Computed values

compound; space group; system; method; result
Ti-Co compound TiCo; P-6m2; -; PBEsol; "density of electronic states g(E) within roughly 0.2 eV on either side of the Fermi level 1.337 states/eV per atom; mean carrier speed at the Fermi energy 2.237 10⁵ m/s"
W3Mo5N8; P3m1; -; PET-OMat-S (machine-learned potential); "C44 211.9 GPa; Poisson's ratio (Hill) 0.260; polycrystalline longitudinal elastic wave velocity v_l 7.386 km/s; isotropic aggregate V_S 4.208 km/s; Debye temperature from elastic constants 642.6 K"
Ni-Cu-Al compound NiCuAl2; Cm; -; SevenNet-0 (machine-learned potential); lowest ω_opt(Γ) (< 0 if imaginary) 111.7 1/cm
C5 Ge9 Si2; Pm; at 12 GPa; r²SCAN; density of electronic states g(E) within roughly 0.4 eV on either side of the Fermi level 0.240 states/eV per atom